Simulation summary

With ωB97M-V//ωB97X-D3(BJ), we obtain for the CH₃CO⁺ + OH + 2e⁻ channel in electron ionization of gas-phase AcOH (parent molecule: acetic acid) a thermochemical reaction threshold ΔE(0 K) of 11.57 eV.
Calculations on dissociative electron attachment to gas-phase MoH₂F₃ yielding MoH₂F₂⁻ + F with PBE0-D3(BJ)//ωB97X-D3(BJ) (remark: not checked against measurements; a ground state's spin is unsure) yield a thermochemical reaction threshold ΔE(0 K) of 2.93 eV.
With transition-state theory on PBE0-D3(BJ) on r2SCAN+rVV10 geometries, we obtain for one NH3 molecule in a-Si:H (10% H, H₁₂Si₁₀₈ cell) (remark: not checked against measurements; a learned potential made the glass; may hold only below about 10^-5 Pa; for the intact gas, which may also react with the glass; uncertain by an order of magnitude or more; a real film may be far more permeable; in some cells the gas only turns or shifts at the saddle, or the barrier is only a lower bound for its path, or a lower path may be missing, or the top is approximate, as no saddle converged, or what the saddle joins is unconfirmed, or another electronic state may be lower) a base-10 logarithm of the dilute-gas permeability P in mol/(m s Pa) at 25 °C, median across 5 cells of -59.9.
With transition-state theory on rev-vdW-DF2//r2SCAN+rVV10, we obtain for trichloro(cyclopentadienyl)hafnium adsorbed on a full inhibitor layer of aniline (bound by aniline → C6H6N* + ½ H2; 1.9 per nm²) on bare ruthenium(0001) (1.57 nm² periodic slab, gas held at 10 Pa) (remark: not checked against measurements; with estimated vibrations) a log10 of the equilibrium fractional coverage by the intact molecule at 250 °C, ignoring reactions of 0.0.